Relaxed structures from a DFT study of interstitial F at the 90° Shockley partial in Ge (Fd-3m)

They can include metastable forms and reference structures, such as a clean host or a free molecule. Learned potentials proposed many of the starting structures, and made any amorphous part.

The defect in the dipole's cell (FGe576, charge -1), relaxed in r2SCAN:
577
Lattice="19.6666 -19.7399 -0.006 21.9507 19.7399 -0.0039 0 0 16.0607" pbc="T T T"
Ge 17.318 -16.014 0.046
Ge 17.206 -13.554 0.021
Ge 24.12 -13.553 0.036
Ge 19.512 -12.74 0.023
Ge 26.385 -12.676 0.034
Ge 12.489 -10.246 0.016
Ge 26.353 -10.239 -0.005
Ge 7.801 -6.952 0.04
Ge 10.131 -6.046 0.038
Ge 33.175 -2.878 0.007
Ge 36.968 2.892 0.04
Ge 32.262 3.645 0.015
Ge 32.17 6.126 0.011
Ge 34.48 7.009 0.018
Ge 27.426 9.433 -0.001
Ge 29.761 10.283 0.017
Ge 15.84 12.707 -0.002
Ge 22.716 12.741 0.016
Ge 18.111 13.571 0.007
Ge 25.03 13.559 0.031
Ge 18.02 16.024 0.034
Ge 20.293 16.864 0.049
Ge 21.952 -16.854 0.072
Ge 10.116 -3.522 0.063
Ge 5.282 -2.874 0.092
Ge 33.088 -0.386 0.077
Ge 39.705 -0.406 0.091
Ge 37.381 0.438 0.089
Ge 9.043 3.032 0.114
Ge 4.553 3.732 0.087
Ge 24.928 16.022 0.063
Ge 4.955 -0.412 0.24
Ge 2.607 0.423 0.153
Ge 9.486 0.652 0.541
Ge 11.855 0.672 1.501
Ge 16.427 -0.413 1.782
Ge 20.747 -3.708 1.934
Ge 13.721 -3.629 1.902
Ge 16.12 -2.863 1.907
Ge 23.073 -2.878 1.944
Ge 23.301 -0.418 1.918
Ge 18.78 0.416 1.858
Ge 26.106 2.846 1.924
Ge 19.095 2.868 1.909
Ge 12.308 3.053 1.871
Ge 28.559 3.548 1.923
Ge 21.432 3.705 1.929
Ge 14.62 3.762 1.891
Ge 14.681 6.202 1.931
Ge 10.127 7.113 1.948
Ge 13.71 -13.561 2.037
Ge 20.677 -13.563 2.038
Ge 16.028 -12.731 2.028
Ge 22.967 -12.733 2.039
Ge 15.985 -10.262 1.999
Ge 22.923 -10.278 2.003
Ge 29.781 -10.211 1.955
Ge 18.309 -9.452 1.995
Ge 11.297 -9.424 2.026
Ge 25.213 -9.433 2.001
Ge 32.081 -7.052 1.96
Ge 18.328 -6.989 1.962
Ge 25.227 -6.99 1.975
Ge 11.304 -6.915 2.034
Ge 20.653 -6.17 1.963
Ge 27.528 -6.175 1.965
Ge 34.356 -6.205 1.984
Ge 13.661 -6.115 1.956
Ge 34.287 -3.769 1.994
Ge 27.58 -3.735 1.973
Ge 29.895 -3.008 2.003
Ge 36.535 -2.885 2.037
Ge 25.632 0.417 1.954
Ge 28.58 6.06 1.958
Ge 21.548 6.168 1.957
Ge 30.93 6.915 2.008
Ge 16.98 7.009 1.951
Ge 23.882 6.986 1.969
Ge 30.928 9.424 2.022
Ge 16.999 9.456 1.979
Ge 23.914 9.453 1.994
Ge 12.434 10.267 1.956
Ge 19.295 10.288 1.988
Ge 26.246 10.265 2.006
Ge 19.256 12.743 2.014
Ge 26.218 12.741 2.034
Ge 21.552 13.568 2.027
Ge 18.499 -16.849 2.066
Ge 20.787 -16.02 2.073
Ge 6.591 -6.153 2.053
Ge 6.51 -3.676 2.089
Ge 8.827 -2.771 2.109
Ge 36.313 -0.419 2.106
Ge 40.783 0.429 2.115
Ge 33.461 2.819 2.055
Ge 5.697 2.895 2.106
Ge 35.761 3.711 2.056
Ge 7.917 3.83 2.11
Ge 7.859 6.262 2.053
Ge 21.449 16.025 2.056
Ge 23.741 16.852 2.076
Ge 1.502 -0.421 2.152
Ge 34 0.39 2.17
Ge 30.404 -0.632 2.261
Ge 6.057 0.442 2.277
Ge 8.434 -0.327 2.476
Ge 12.923 -0.31 3.583
Ge 15.316 0.428 3.766
Ge 17.262 -3.703 3.924
Ge 19.616 -2.88 3.937
Ge 12.553 -2.761 3.901
Ge 32.558 -0.634 3.884
Ge 19.87 -0.422 3.885
Ge 26.741 -0.433 3.943
Ge 22.202 0.424 3.919
Ge 15.669 2.875 3.89
Ge 22.568 2.874 3.931
Ge 17.987 3.701 3.919
Ge 24.944 3.69 3.939
Ge 11.263 3.94 3.903
Ge 11.268 6.343 3.943
Ge 13.582 7.05 3.942
Ge 17.203 -13.561 4.041
Ge 19.51 -12.739 4.041
Ge 12.458 -10.292 4.032
Ge 19.467 -10.279 4.007
Ge 26.339 -10.262 4.012
Ge 14.795 -9.455 4.003
Ge 21.774 -9.453 4.006
Ge 28.626 -9.448 3.969
Ge 14.818 -6.97 3.969
Ge 21.793 -6.995 3.975
Ge 28.619 -7.033 3.972
Ge 30.933 -6.332 3.982
Ge 17.168 -6.17 3.964
Ge 24.1 -6.16 3.978
Ge 30.923 -3.94 4.001
Ge 24.184 -3.705 3.957
Ge 33.144 -3.008 4.003
Ge 26.493 -2.883 3.971
Ge 29.072 0.331 4.034
Ge 29.618 2.757 4.001
Ge 32.086 3.513 4.028
Ge 32.08 6.034 4.023
Ge 18.094 6.161 3.953
Ge 25.043 6.158 3.971
Ge 27.407 6.938 3.972
Ge 34.415 6.942 4.035
Ge 20.408 6.994 3.967
Ge 27.426 9.43 4.003
Ge 13.58 9.471 3.96
Ge 20.437 9.455 3.993
Ge 15.865 10.297 3.983
Ge 22.752 10.276 4.005
Ge 29.761 10.279 4.031
Ge 15.824 12.739 4.008
Ge 22.716 12.739 4.031
Ge 18.105 13.574 4.023
Ge 25.029 13.558 4.045
Ge 21.948 -16.863 4.09
Ge 17.31 -16.021 4.07
Ge 24.112 -13.565 4.053
Ge 26.377 -12.693 4.051
Ge 7.802 -6.955 4.055
Ge 10.132 -6.046 4.054
Ge 10.119 -3.523 4.078
Ge 5.282 -2.875 4.109
Ge 39.669 -0.416 4.12
Ge 37.33 0.414 4.142
Ge 36.962 2.873 4.068
Ge 9.046 3.033 4.128
Ge 4.548 3.723 4.103
Ge 18.005 16.023 4.053
Ge 24.928 16.02 4.079
Ge 20.28 16.86 4.066
Ge 2.597 0.415 4.178
Ge 4.95 -0.413 4.26
Ge 9.494 0.654 4.554
Ge 11.861 0.674 5.513
Ge 16.424 -0.413 5.805
Ge 13.719 -3.632 5.918
Ge 16.117 -2.865 5.925
Ge 30.326 -0.563 5.93
Ge 23.307 -0.411 5.927
Ge 18.775 0.416 5.887
Ge 25.636 0.424 5.932
Ge 19.098 2.868 5.925
Ge 12.311 3.055 5.886
Ge 21.437 3.705 5.944
Ge 14.623 3.764 5.905
Ge 14.682 6.204 5.945
Ge 13.667 -13.617 6.047
Ge 15.993 -12.762 6.039
Ge 15.968 -10.286 6.013
Ge 22.917 -10.285 6.018
Ge 29.78 -10.223 5.971
Ge 18.296 -9.464 6.009
Ge 11.29 -9.431 6.041
Ge 25.204 -9.442 6.014
Ge 32.087 -7.096 5.979
Ge 18.323 -6.998 5.976
Ge 25.216 -7 5.988
Ge 11.301 -6.92 6.049
Ge 20.65 -6.171 5.978
Ge 27.51 -6.191 5.975
Ge 34.34 -6.195 6.011
Ge 13.657 -6.118 5.972
Ge 27.578 -3.756 5.967
Ge 34.278 -3.751 6.033
Ge 20.748 -3.709 5.951
Ge 29.864 -2.974 5.968
Ge 23.075 -2.868 5.96
Ge 36.522 -2.861 6.046
Ge 33.342 2.739 6.04
Ge 26.056 2.865 5.966
Ge 28.459 3.654 5.988
Ge 28.542 6.127 6.006
Ge 21.55 6.167 5.971
Ge 30.911 6.904 6.033
Ge 16.982 7.012 5.961
Ge 23.885 6.985 5.983
Ge 10.127 7.104 5.964
Ge 30.924 9.416 6.04
Ge 16.998 9.46 5.986
Ge 23.915 9.451 6.008
Ge 12.439 10.235 5.977
Ge 19.295 10.288 6.003
Ge 26.248 10.261 6.017
Ge 19.252 12.743 6.028
Ge 26.22 12.737 6.045
Ge 21.55 13.564 6.042
Ge 18.496 -16.857 6.082
Ge 20.783 -16.025 6.089
Ge 20.673 -13.569 6.054
Ge 22.962 -12.739 6.054
Ge 6.592 -6.154 6.066
Ge 6.513 -3.678 6.102
Ge 8.829 -2.772 6.123
Ge 36.07 -0.42 6.081
Ge 33.56 0.24 6.064
Ge 40.753 0.418 6.137
Ge 5.7 2.891 6.12
Ge 35.677 3.641 6.055
Ge 7.918 3.826 6.125
Ge 7.859 6.256 6.069
Ge 21.443 16.021 6.07
Ge 23.737 16.846 6.093
Ge 1.484 -0.428 6.177
Ge 6.067 0.44 6.289
Ge 8.442 -0.327 6.487
Ge 12.918 -0.309 7.599
Ge 29.051 0.315 7.822
Ge 15.309 0.432 7.783
Ge 30.918 -3.936 7.948
Ge 17.264 -3.703 7.94
Ge 12.552 -2.761 7.915
Ge 19.888 -0.421 7.907
Ge 26.719 -0.426 7.93
Ge 22.23 0.425 7.943
Ge 15.67 2.878 7.907
Ge 17.991 3.705 7.936
Ge 11.263 3.937 7.919
Ge 17.189 -13.571 8.049
Ge 12.454 -10.299 8.045
Ge 19.461 -10.285 8.021
Ge 26.34 -10.261 8.023
Ge 14.792 -9.459 8.016
Ge 21.77 -9.456 8.019
Ge 28.628 -9.449 7.982
Ge 14.818 -6.973 7.983
Ge 21.791 -6.997 7.99
Ge 28.621 -7.034 7.976
Ge 30.934 -6.331 7.974
Ge 17.169 -6.171 7.978
Ge 24.098 -6.16 7.99
Ge 24.19 -3.705 7.969
Ge 19.62 -2.878 7.953
Ge 26.499 -2.881 7.962
Ge 29.595 2.745 7.984
Ge 22.555 2.878 7.961
Ge 32.068 3.486 8.045
Ge 24.917 3.704 7.977
Ge 32.074 6.016 8.047
Ge 18.094 6.166 7.968
Ge 25.032 6.169 7.998
Ge 11.268 6.338 7.96
Ge 34.406 6.932 8.046
Ge 13.583 7.04 7.962
Ge 20.411 6.992 7.983
Ge 27.384 6.976 8.014
Ge 13.583 9.457 7.984
Ge 20.439 9.452 8.007
Ge 27.416 9.454 8.034
Ge 15.867 10.286 7.996
Ge 22.755 10.272 8.022
Ge 29.758 10.281 8.048
Ge 15.825 12.724 8.016
Ge 22.718 12.734 8.045
Ge 18.099 13.576 8.035
Ge 21.956 -16.862 8.1
Ge 17.288 -16.033 8.073
Ge 24.116 -13.563 8.066
Ge 19.5 -12.746 8.052
Ge 26.379 -12.692 8.065
Ge 7.802 -6.954 8.07
Ge 10.13 -6.046 8.068
Ge 10.118 -3.523 8.093
Ge 33.131 -2.996 8.061
Ge 5.284 -2.878 8.121
Ge 39.594 -0.421 8.122
Ge 37.208 0.392 8.105
Ge 36.929 2.86 8.065
Ge 9.046 3.03 8.145
Ge 4.554 3.725 8.116
Ge 25.034 13.547 8.061
Ge 17.997 16.029 8.056
Ge 24.931 16.012 8.091
Ge 20.272 16.86 8.077
Ge 2.618 0.418 8.177
Ge 32.571 -0.615 8.275
Ge 4.963 -0.415 8.267
Ge 9.491 0.652 8.572
Ge 11.857 0.673 9.531
Ge 30.29 -0.644 9.652
Ge 16.421 -0.412 9.817
Ge 13.719 -3.631 9.932
Ge 29.894 -3.038 9.948
Ge 16.116 -2.864 9.938
Ge 18.773 0.418 9.897
Ge 19.097 2.87 9.946
Ge 12.31 3.054 9.902
Ge 14.622 3.764 9.924
Ge 15.973 -10.278 10.027
Ge 22.921 -10.28 10.03
Ge 29.78 -10.22 9.986
Ge 18.301 -9.459 10.023
Ge 25.21 -9.437 10.027
Ge 32.084 -7.082 9.986
Ge 18.327 -6.994 9.991
Ge 25.224 -6.994 9.999
Ge 20.654 -6.168 9.993
Ge 27.522 -6.188 9.982
Ge 34.354 -6.227 10.027
Ge 13.657 -6.117 9.985
Ge 27.581 -3.751 9.964
Ge 34.291 -3.796 10.049
Ge 20.754 -3.706 9.965
Ge 23.082 -2.865 9.972
Ge 23.341 -0.41 9.955
Ge 25.687 0.421 9.957
Ge 26.067 2.866 9.983
Ge 28.47 3.645 9.991
Ge 21.436 3.706 9.974
Ge 28.547 6.121 10.018
Ge 14.682 6.204 9.967
Ge 21.548 6.168 9.994
Ge 30.912 6.91 10.048
Ge 16.981 7.013 9.978
Ge 23.884 6.986 10.013
Ge 10.127 7.106 9.98
Ge 16.998 9.461 10.004
Ge 23.914 9.452 10.032
Ge 12.436 10.245 9.99
Ge 19.295 10.287 10.015
Ge 19.254 12.742 10.036
Ge 18.5 -16.853 10.079
Ge 20.787 -16.022 10.094
Ge 13.679 -13.596 10.059
Ge 20.676 -13.565 10.062
Ge 16.003 -12.752 10.052
Ge 22.966 -12.734 10.065
Ge 11.291 -9.429 10.054
Ge 11.302 -6.919 10.063
Ge 6.591 -6.154 10.083
Ge 6.512 -3.678 10.118
Ge 36.524 -2.884 10.069
Ge 8.828 -2.772 10.138
Ge 40.777 0.423 10.097
Ge 33.385 2.767 10.071
Ge 5.7 2.892 10.135
Ge 35.709 3.668 10.066
Ge 7.918 3.826 10.14
Ge 7.859 6.257 10.084
Ge 30.924 9.42 10.054
Ge 26.248 10.26 10.053
Ge 26.22 12.737 10.072
Ge 21.551 13.564 10.052
Ge 21.447 16.021 10.077
Ge 23.741 16.846 10.099
Ge 1.5 -0.426 10.159
Ge 36.143 -0.431 10.166
Ge 33.726 0.301 10.248
Ge 6.064 0.44 10.303
Ge 8.438 -0.328 10.505
Ge 12.917 -0.31 11.614
Ge 29.311 0.32 11.783
Ge 15.309 0.429 11.798
Ge 12.551 -2.761 11.93
Ge 19.879 -0.42 11.916
Ge 26.891 -0.428 11.901
Ge 22.218 0.425 11.944
Ge 15.666 2.875 11.924
Ge 11.263 3.94 11.935
Ge 19.473 -10.273 12.034
Ge 26.345 -10.255 12.038
Ge 14.8 -9.448 12.03
Ge 21.781 -9.447 12.033
Ge 28.633 -9.437 11.998
Ge 14.82 -6.965 11.997
Ge 21.803 -6.988 12.004
Ge 28.631 -7.019 11.992
Ge 30.945 -6.307 11.987
Ge 17.17 -6.167 11.991
Ge 24.113 -6.151 12.003
Ge 30.951 -3.905 11.976
Ge 17.263 -3.701 11.953
Ge 24.205 -3.693 11.978
Ge 19.617 -2.878 11.965
Ge 26.524 -2.869 11.963
Ge 29.677 2.77 11.968
Ge 22.572 2.874 11.984
Ge 17.983 3.704 11.951
Ge 24.95 3.689 12.009
Ge 18.092 6.165 11.983
Ge 25.043 6.156 12.023
Ge 11.268 6.342 11.977
Ge 20.405 6.996 12
Ge 13.58 7.053 11.98
Ge 13.578 9.475 12.003
Ge 20.436 9.457 12.023
Ge 15.869 10.286 12.017
Ge 22.75 10.278 12.038
Ge 15.833 12.723 12.043
Ge 18.112 13.567 12.048
Ge 21.949 -16.859 12.112
Ge 17.324 -16.012 12.081
Ge 17.21 -13.552 12.061
Ge 24.116 -13.56 12.079
Ge 19.517 -12.733 12.064
Ge 26.38 -12.688 12.079
Ge 12.463 -10.282 12.059
Ge 7.801 -6.954 12.085
Ge 10.131 -6.046 12.083
Ge 10.117 -3.523 12.108
Ge 33.193 -3.024 12.082
Ge 5.283 -2.874 12.136
Ge 39.706 -0.412 12.107
Ge 37.385 0.431 12.084
Ge 36.977 2.886 12.069
Ge 32.122 3.539 12.058
Ge 4.55 3.726 12.13
Ge 32.095 6.054 12.062
Ge 27.409 6.93 12.052
Ge 34.428 6.957 12.061
Ge 27.427 9.425 12.062
Ge 29.76 10.281 12.064
Ge 22.716 12.74 12.06
Ge 25.029 13.559 12.077
Ge 18.016 16.016 12.071
Ge 24.928 16.021 12.106
Ge 20.289 16.859 12.087
Ge 2.602 0.418 12.186
Ge 9.045 3.033 12.16
Ge 4.953 -0.412 12.28
Ge 32.751 -0.64 12.389
Ge 9.489 0.654 12.587
Ge 11.856 0.672 13.546
Ge 30.51 -0.63 13.68
Ge 16.421 -0.413 13.832
Ge 13.719 -3.629 13.947
Ge 23.349 -0.418 13.932
Ge 18.772 0.419 13.912
Ge 25.709 0.404 13.894
Ge 12.308 3.052 13.918
Ge 14.619 3.763 13.938
Ge 15.988 -10.257 14.041
Ge 22.928 -10.273 14.046
Ge 29.782 -10.209 14.004
Ge 18.313 -9.448 14.037
Ge 25.219 -9.427 14.041
Ge 18.332 -6.985 14.004
Ge 25.236 -6.981 14.014
Ge 32.083 -7.046 14.015
Ge 20.658 -6.167 14.005
Ge 27.539 -6.164 13.999
Ge 13.66 -6.114 14
Ge 20.754 -3.705 13.975
Ge 27.597 -3.72 13.974
Ge 29.915 -2.989 13.969
Ge 16.117 -2.863 13.953
Ge 23.084 -2.875 13.98
Ge 26.122 2.84 14.017
Ge 19.092 2.87 13.958
Ge 21.429 3.708 13.981
Ge 14.68 6.204 13.98
Ge 21.546 6.17 14.006
Ge 16.98 7.008 13.994
Ge 23.88 6.988 14.023
Ge 10.128 7.115 13.996
Ge 17.001 9.454 14.02
Ge 23.913 9.455 14.044
Ge 12.434 10.272 14.012
Ge 19.295 10.287 14.033
Ge 18.503 -16.846 14.102
Ge 20.791 -16.017 14.113
Ge 13.717 -13.553 14.071
Ge 20.68 -13.56 14.08
Ge 16.033 -12.725 14.064
Ge 22.971 -12.729 14.081
Ge 11.298 -9.422 14.071
Ge 11.303 -6.914 14.078
Ge 6.591 -6.151 14.098
Ge 34.366 -6.22 14.057
Ge 34.304 -3.788 14.096
Ge 6.511 -3.675 14.133
Ge 36.548 -2.892 14.077
Ge 36.376 -0.42 14.108
Ge 34.093 0.405 14.109
Ge 40.788 0.431 14.135
Ge 33.479 2.823 14.055
Ge 28.58 3.525 14.054
Ge 35.774 3.72 14.07
Ge 28.589 6.046 14.06
Ge 7.859 6.263 14.099
Ge 30.933 6.918 14.07
Ge 30.928 9.426 14.069
Ge 26.245 10.266 14.06
Ge 19.258 12.742 14.057
Ge 26.218 12.742 14.082
Ge 21.553 13.568 14.07
Ge 21.45 16.025 14.096
Ge 23.742 16.853 14.118
Ge 8.827 -2.771 14.153
Ge 1.506 -0.419 14.188
Ge 5.697 2.896 14.15
Ge 7.916 3.83 14.155
Ge 6.058 0.442 14.318
Ge 8.434 -0.327 14.519
Ge 12.916 -0.31 15.63
Ge 15.307 0.429 15.812
Ge 12.551 -2.762 15.946
Ge 19.897 -0.42 15.92
Ge 22.244 0.423 15.947
Ge 15.666 2.875 15.937
Ge 11.261 3.938 15.949
Ge 21.769 -9.466 16.05
Ge 14.82 -9.425 16.047
Ge 28.642 -9.412 16.014
Ge 21.777 -7.016 16.02
Ge 28.648 -6.985 16.013
Ge 14.832 -6.949 16.013
Ge 17.18 -6.157 16.007
Ge 24.08 -6.203 16.021
Ge 30.955 -6.229 16.018
Ge 24.141 -3.766 15.998
Ge 30.948 -3.805 16.022
Ge 17.271 -3.694 15.967
Ge 26.448 -3.011 16.001
Ge 19.625 -2.874 15.978
Ge 26.464 -0.591 15.972
F 28.217 -0.198 15.975
Ge 30.74 0.342 16.018
Ge 29.948 2.739 16.032
Ge 22.566 2.876 15.983
Ge 17.984 3.704 15.966
Ge 24.936 3.688 15.998
Ge 18.091 6.165 16
Ge 25.043 6.157 16.023
Ge 11.267 6.341 15.99
Ge 27.404 6.94 16.038
Ge 20.405 6.996 16.014
Ge 13.579 7.05 15.991
Ge 13.579 9.471 16.012
Ge 20.437 9.456 16.039
Ge 15.873 10.275 16.032
Ge 19.463 -10.283 16.051
Ge 22.75 10.279 16.052
